Q: What does GW (G₀W₀@PBE) give for trigonal GeSi<sub>2</sub> (P-3m1) (+3.6% (0001) biaxial strain)?
A: The calculated bandgap is 0.60 eV.

Q: What does PBE give for monoclinic TiSn<sub>3</sub>S<sub>6</sub>Se<sub>2</sub> (Cm) (+2.4% (001) biaxial strain, out-of-plane dimension fixed)?
A: The calculated bandgap is 0.26 eV.